Calculated properties

- tetragonal ZrNb8 in #139: r²SCAN heat of formation 0.04 eV per atom
- monoclinic Cs5SnBi2P in #14: r2SCAN+rVV10 heat of formation -0.53 eV per atom
- monoclinic InSn3As in #9: r2SCAN+rVV10 heat of formation -0.05 eV per atom
- orthorhombic ordered Ge0.2Si0.8C in #44: r²SCAN heat of formation -0.16 eV per atom
- hexagonal HgIn2Se2 in #187: r2SCAN+rVV10 heat of formation -0.47 eV per atom
- rhombohedral Na2NiBeGa4As3 in #160: r²SCAN heat of formation -0.33 eV per atom
- trigonal Cs2PtC18H18Br6 in #164: r2SCAN+rVV10 heat of formation -0.33 eV per atom
- orthorhombic HBO in #59: HSE06+D3 heat of formation -1.33 eV per atom; vs experiment: B3O3H3 (boroxin): formation enthalpy = -1262 kJ/mol (298 K)
- orthorhombic Zn(OH)Cl in #33: PBEsol heat of formation -1.21 eV per atom
- anti-Ruddlesden-Popper Sr4Sb2O in I4/mmm: r2SCANh heat of formation -1.84 eV per atom
- Tl2SrSb4Si4O20 in Pc: r2SCAN+rVV10 heat of formation -2.24 eV per atom
- cubic Tl3TaO4 in #217: r²SCAN heat of formation -1.66 eV per atom